Within SevenNet-l3i5 (machine-learned potential), In3PAsSb (space group P3m1) is found to have a formation energy of -0.16 eV per atom.
GaAl5AsP5 (space group Cm) was studied in DFT-PBE, where its formation energy equals -0.29 eV per atom.
Within revPBE, scheelite-type BaWO4 (space group I41/a) (remark: doubtful: it includes the strain energy of another functional's geometry) is found to have a formation energy of -2.51 eV per atom. In experiments on it, the formation enthalpy is -407.7 kcal/mol (298 K).
Within LAK, TaTi3Si4 (space group Pmmm) (remark: doubtful: it includes the strain energy of another functional's geometry) is found to have a formation energy of -0.35 eV per atom.
Within MACE-MPA-0 (machine-learned potential), HfAuGa (space group P-6m2) is found to have a formation energy of -0.52 eV per atom.
cadmium(II) oxide (space group F-43m) was studied in DFT-r2SCAN (remark: doubtful: it includes the strain energy of another functional's geometry), where its formation energy equals -1.17 eV per atom. Measurements on CdO (monteponite, Fm-3m) find a formation enthalpy of -258.2 kJ/mol.
Within AM05, SnGe4C (space group Cm) is found to have a formation energy of 0.47 eV per atom.
Within DFT-PBE, tetragonal strontium titanium oxide (space group I4/mcm) is found to have a formation energy of -3.15 eV per atom. Experiment gives SrTiO3 (cubic, Pm-3m) a formation enthalpy of -1684 kJ/mol.
ditungsten boride (space group I4/mcm) was studied in DFT-r2SCAN, where its formation energy equals -0.27 eV per atom. In the lab, W2B (I4/mcm) shows a formation enthalpy of -65.3 kJ/mol (tetragonal C16 CuAl2-type, 298 K).
Cd4SSeTe2 (space group Pmm2) was studied in PET-MAD-S 1.6+D3(BJ) (machine-learned potential), where its formation energy equals -0.65 eV per atom.
Mg3Cd2Zn3S8 (space group Cmm2) was studied in PET-OMat-S (machine-learned potential), where its formation energy equals -0.99 eV per atom.
Within r2SCAN+rVV10, Ga3AsN2 (space group Cmc21) (remark: doubtful: it includes the strain energy of another functional's geometry) is found to have a formation energy of -0.46 eV per atom.
Within DFT (LDA), MgZn2Se3 (space group P3m1) (remark: doubtful: it includes the strain energy of another functional's geometry) is found to have a formation energy of -0.82 eV per atom.
An isolated sheet of InGa5Te6 (space group Cm) (1-layer-thick film) was studied in SevenNet-0+D3(BJ) (machine-learned potential), where its formation energy equals -0.22 eV per atom.
HfPtS2Te2 (space group Pm) was studied in rev-vdW-DF2, where its formation energy equals -0.85 eV per atom.
ZnCd3TeSe3 (space group R3m) was studied in r2SCAN+D3(BJ), where its formation energy equals -0.68 eV per atom.